Simulation summary

Q: What does r²SCAN+U give for pauflerite (vanadyl sulfate)?
A: The maximum spin moment within an atomic sphere is 0.74 Bohr magnetons and the energy difference E_non-AM − EAM between the most stable non-altermagnetic and altermagnetic orders is -3.6 meV per magnetic atom.

Q: What does r²SCAN+U give for monoclinic Ca2CoVO6 (calcium cobalt vanadium oxide) in P21/m?
A: The maximum spin moment within an atomic sphere is 2.91 Bohr magnetons and the energy difference E_non-AM − EAM between the most stable non-altermagnetic and altermagnetic orders is -19 meV per magnetic atom.

Q: What does DFT-r2SCAN give for orthorhombic intermetallic ScCo2In in Pmma?
A: The maximum spin moment within an atomic sphere is 1.90 Bohr magnetons and the energy difference E_non-AM − EAM between the most stable non-altermagnetic and altermagnetic orders is -228 meV per magnetic atom.

Task: estimate the r²SCAN+U+rVV10 result for monoclinic Co2PuBr8 (cobalt plutonium bromide) in C2/m.
Answer: maximum spin moment within an atomic sphere 4.09 Bohr magnetons

Task: estimate the DFT-r2SCAN result for orthorhombic VCoP2 (vanadium cobalt phosphide) in Pmc21.
Answer: maximum spin moment within an atomic sphere 0.43 Bohr magnetons, avg. spin splitting (VBM − 1 eV to VBM) 0.037 eV, mean spin splitting ⟨ΔEs⟩ of the empty bands (lowest 1 eV) 0.062 eV, maximal spin polarization P of the charge current 23 % and energy difference E_non-AM − EAM between the most stable non-altermagnetic and altermagnetic orders -18 meV per magnetic atom

Task: estimate the r²SCAN+U result for Ca2VO3 in P-3m1.
Answer: maximum spin moment within an atomic sphere 2.22 Bohr magnetons

Task: estimate the DFT-r2SCAN result for Li2IrO4 in C2/m.
Answer: maximum spin moment within an atomic sphere 0.34 Bohr magnetons

Task: estimate the DFT-r2SCAN result for tetragonal intermetallic Y5Co2Sn in I4/mcm.
Answer: maximum spin moment within an atomic sphere 1.44 Bohr magnetons and energy difference E_non-AM − EAM between the most stable non-altermagnetic and altermagnetic orders -66 meV per magnetic atom

Q: What does DFT-r2SCAN give for tetragonal Y2FeNiC (yttrium iron nickel carbide) in P4/mmm?
A: The maximum spin moment within an atomic sphere is 1.89 Bohr magnetons.

Q: What does DFT-r2SCAN give for tetragonal intermetallic ScMnPd6 in P4/mmm?
A: The maximum spin moment within an atomic sphere is 4.20 Bohr magnetons.

Q: What does DFT-r2SCAN give for monoclinic Na2Cm(CO3)(PO4) in P21/m?
A: The maximum spin moment within an atomic sphere is 6.41 Bohr magnetons.

Q: What does r²SCAN+U give for rhombohedral Sc2AlCrO6 (scandium aluminum chromium oxide) in R3?
A: The maximum spin moment within an atomic sphere is 2.40 Bohr magnetons.

Q: What does DFT-r2SCAN give for tetragonal Ti10CoAs5 (titanium cobalt arsenide) in I422?
A: The maximum spin moment within an atomic sphere is 1.19 Bohr magnetons.

Task: estimate the DFT-r2SCAN result for cubic Laves phase Al2Eu.
Answer: maximum spin moment within an atomic sphere 6.86 Bohr magnetons

Q: What does DFT-r2SCAN give for orthorhombic intermetallic Co5RuAl6 in Cmmm?
A: The maximum spin moment within an atomic sphere is 0.48 Bohr magnetons.

Q: What does r²SCAN+U give for tetragonal Rb3Mn2F7 (rubidium manganese fluoride) in I4/mmm?
A: The maximum spin moment within an atomic sphere is 4.24 Bohr magnetons.

Task: estimate the DFT-r2SCAN result for tetragonal intermetallic La2YFeSn in P4/mmm.
Answer: maximum spin moment within an atomic sphere 0.15 Bohr magnetons

Q: What does r²SCAN+U give for trigonal BaInMoF6 (barium indium molybdenum fluoride) in P-3?
A: The maximum spin moment within an atomic sphere is 1.74 Bohr magnetons.

Task: estimate the DFT-r2SCAN result for monoclinic intermetallic Fe2Rh6Ir in C2/m.
Answer: maximum spin moment within an atomic sphere 3.27 Bohr magnetons

Task: estimate the DFT-r2SCAN result for Li3RuCl8 in C222.
Answer: maximum spin moment within an atomic sphere 1.67 Bohr magnetons

Q: What does DFT-r2SCAN give for Na3RuO4 in C2/m?
A: The maximum spin moment within an atomic sphere is 1.44 Bohr magnetons.

Q: What does DFT-r2SCAN give for orthorhombic MgMn4P2 (magnesium manganese phosphide) in Cmmm?
A: The maximum spin moment within an atomic sphere is 3.33 Bohr magnetons.

Task: estimate the r²SCAN+rVV10 result for Tl3Sr2US6 in C2/m.
Answer: maximum spin moment within an atomic sphere 1.22 Bohr magnetons

Q: What does DFT-r2SCAN give for orthorhombic MoCr3B4 (molybdenum chromium boride) in Imm2?
A: The maximum spin moment within an atomic sphere is 1.18 Bohr magnetons.

Q: What does DFT-r2SCAN give for orthorhombic Fe3Ni3Si2 (iron nickel silicide) in Pmmm?
A: The maximum spin moment within an atomic sphere is 2.59 Bohr magnetons.

Task: estimate the r²SCAN+U result for monoclinic Na3MgCo2O6 (sodium magnesium cobalt oxide) in C2.
Answer: maximum spin moment within an atomic sphere 1.12 Bohr magnetons

Task: estimate the r²SCAN+rVV10 result for VTeSe in C2/m.
Answer: maximum spin moment within an atomic sphere 1.39 Bohr magnetons

Task: estimate the DFT-r2SCAN result for monoclinic intermetallic Fe2Rh6Pd in C2/m.
Answer: maximum spin moment within an atomic sphere 3.36 Bohr magnetons

Q: What does r²SCAN+U give for triclinic Na3NiO3 (sodium nickel oxide) in P-1?
A: The maximum spin moment within an atomic sphere is 1.84 Bohr magnetons.

Q: What does DFT-r2SCAN give for Sc2MnPdC in P4/mmm?
A: The maximum spin moment within an atomic sphere is 2.87 Bohr magnetons.

Task: estimate the r²SCAN+rVV10 result for cubic Cs2PaI6 (cesium protactinium iodide) in Fm-3m.
Answer: maximum spin moment within an atomic sphere 1.03 Bohr magnetons

Task: estimate the r²SCAN+rVV10 result for monoclinic NbVTe4 (niobium vanadium telluride) in P2/m.
Answer: maximum spin moment within an atomic sphere 1.77 Bohr magnetons